Calculated properties

[HSE06 hybrid DFT] theta-Al2O3 in C2/m, Mg on Al's site next to interstitial H, charge +1, spin 1/2, on the Al site with 6 O at a mean 1.93 Å, about C1 symmetry (remark: HSE06, which gave the structure, may spread the hole too far): total spin population on the Al atoms = -0.01 electrons, total spin population on the H atoms = 0.00 electrons, total spin population on the Mg atoms = 0.00 electrons, total spin population on the O atoms = 1.02 electrons
[PBEsol on HSE06 geometries] wurtzite aluminium nitride, Sr at the Al position, net charge +2, electron spin 3/2, roughly Cs local symmetry (remark: the ground state is unsure): total spin population on the Al atoms = 0.05 electrons, total spin population on the N atoms = 2.80 electrons, total spin population on the Sr atoms = 0.15 electrons